First-principles data

[PET-OMAD-S (machine-learned potential)] rhombohedral AlIn4P4As [R3m], (11-20) facet, film thickness 8.3 Å: surface energy γ = 0.7 J/m^2
[SevenNet-l3i5 (machine-learned potential)] rhombohedral CrAgSe2 [R3m], (11-20) facet, film thickness 3.8 Å: surface energy γ = 0.3 J/m^2
[MACE-MPA-0 (machine-learned potential)] beta-Ag2Te [P2_1/c], (010) facet, film thickness 6.6 Å: surface energy γ = 0.2 J/m^2
[PET-MAD-S 1.6 (machine-learned potential)] Mo [Im-3m], (001) surface, 9.5 Å film: surface energy γ = 3.4 J/m^2 [expt.: Mo (bcc, Im-3m): mean surface energy = 2.2 J/m²]
[PET-OMAD-S (machine-learned potential)] tetragonal InTi [P4/mmm], (110) facet, film thickness 10.5 Å: surface energy γ = 1.3 J/m^2
[DFT (PBEsol)] cubic ReTe2 [Pa-3], (001) facet, film thickness 13.1 Å (remark: doubtful: it includes the strain energy of another functional's geometry): surface energy γ = 0.6 J/m^2
[PET-OMAD-S (machine-learned potential)] tetragonal AlIn4P5 [I-4], (100) facet, film thickness 4.6 Å: surface energy γ = 1.0 J/m^2
[DFT (PBEsol)] Cu3Ti-type SnCu3, (100) facet, film thickness 4.3 Å: surface energy γ = 1.1 J/m^2
[PBE+D3] rhombohedral AlInCdO4 [R3m], (11-20) facet, film thickness 5.0 Å (remark: doubtful: it includes the strain energy of another functional's geometry): surface energy γ = 1.3 J/m^2
[DFT-LDA] tetragonal AuHf2 [I4/mmm], (001) facet, film thickness 5.9 Å (remark: doubtful: it includes the strain energy of another functional's geometry): surface energy γ = 3.0 J/m^2
[r2SCAN meta-GGA] vacancy-ordered double perovskite Cs2PtBr6 [Fm-3m], (110) surface, 15.0 Å film: surface energy γ = 0.1 J/m^2
[DFT (PBE)] rock-salt TaC [Fm-3m], (001) facet, film thickness 6.7 Å: surface energy γ = 1.5 J/m^2 [expt.: TaC (phase not stated): mean surface energy = 1.29 J/m² (1373 K)]